{"formula": "BaBr2O4", "sg": "C2/m", "xc": "DFT-r2SCAN", "static dielectric constant κ": 7.6}
{"formula": "BiRb2SbTe4", "sg": "R-3m", "xc": "DFT-HSE06", "computed band-gap energy [eV]": 1.20}
{"formula": "Hg6Th", "sg": "P4/mmm", "xc": "DFT-r2SCAN", "net spin moment [Bohr magnetons per atom]": 0.00}
{"formula": "full-Heusler MnIr2Si", "xc": "DFT-PBE", "largest site-resolved magnetic moment [μB]": 3.59, "μ0M [T]": 1.06, "absolute value of the spin polarization at EF [%]": 84, "E(lowest non-FM order) − E(FM) [meV per magnetic atom]": 18}
{"formula": "LiCaGaN2", "sg": "P21/c", "xc": "DFT-r2SCAN", "ρ [g/cm³]": 4.10, "energy above the convex hull of competing phases [meV per atom]": -42, "atomisation energy per atom [eV per atom]": 4.08, "measured": "LiCaGaN2 (monoclinic): density = 4.042 g/cm³ (173 K, calculated from X-ray cell)"}
{"formula": "SnLa3SrSe3", "sg": "Pm-3m", "case": "element: La", "xc": "r2SCAN+rVV10", "Vzz(La) [10²¹ V/m²]": -11.39, "La quadrupolar asymmetry parameter ηQ": 0.00, "¹³⁹La QCC [MHz]": 56.76, "¹³⁹La ν_NQR (highest transition) [MHz]": 12.16}
{"formula": "AuSbO4", "sg": "Cmmm", "xc": "r2SCAN+rVV10", "atomic volume [Å^3/atom]": 13.8}
{"formula": "Li2CN2", "sg": "I4/mmm", "xc": "DFT-r2SCAN", "remark": "without LO-TO splitting", "highest optical phonon frequency at Γ [cm-1]": 2115}
{"formula": "Sc2SiCl2", "sg": "P-3m1", "xc": "DFT-HSE06", "computed band-gap energy [eV]": 0.00}
{"formula": "TaMg5O3N3", "sg": "P1", "xc": "DFT-r2SCAN", "computed band-gap energy [eV]": 1.59}
{"formula": "SnPb2Br6", "sg": "I4/mmm", "xc": "r2SCAN+rVV10", "atomic volume [Å^3/atom]": 32.2}
{"formula": "Mg3GeSe4", "sg": "R3m", "xc": "r2SCAN+rVV10", "me* [m₀]": 0.22}
{"formula": "LuPrO3 perovskite", "xc": "r2SCAN, of the electrons alone, at long wavelengths", "refractive index": 2.079, "Δn": 0.071}
{"formula": "Na3AlF6", "sg": "P-31c", "case": "no spin", "xc": "r2SCAN+rVV10", "computed band-gap energy [eV]": 7.67}
{"formula": "BiPb3Ni4Zr4", "sg": "P-43m", "xc": "isotropic Eliashberg theory in PBEsol", "superconducting critical temperature Tc from the isotropic Eliashberg equations [K]": 0.0}
{"formula": "NaIrSn4", "sg": "I4/mcm", "xc": "r2SCAN, for the best-conducting or the mean polarisation", "lowest plasmon resonance energy (max-conductivity or avg. polarization) [eV]": 14.39}
{"formula": "Cd3BO3As", "sg": "P6_3/mmc", "xc": "DFT-r2SCAN", "net spin moment [Bohr magnetons per atom]": 0.00}
{"formula": "TlCs2H2", "sg": "R-3m", "xc": "DFT-r2SCAN", "formation energy from the elements [eV per atom]": -0.20}
{"formula": "Cs3V5O14", "sg": "P31m", "xc": "DFT-r2SCAN", "ρ [g/cm³]": 3.81, "energy above the convex hull of competing phases [meV per atom]": -9, "atomisation energy per atom [eV per atom]": 5.52}
{"formula": "AgNO3·H2O", "sg": "C2", "xc": "r2SCAN+D4", "net spin moment [Bohr magnetons per atom]": 0.00}
{"formula": "NbO2Cl", "sg": "P2_1/m", "xc": "r2SCAN, of the electrons alone", "Δn": 0.079, "refractive index": 1.983}
{"formula": "BaTl2O2", "sg": "R-3m", "xc": "r2SCANh", "atomic volume [Å^3/atom]": 23.1}
{"formula": "BiPt2Li3", "sg": "P-4m2", "xc": "DFT-PBE", "net spin moment [Bohr magnetons per atom]": 0.00}
{"formula": "Re2C", "sg": "P6_3/mmc", "xc": "DFT-r2SCAN", "Fermi velocity [10⁵ m/s]": 8.62}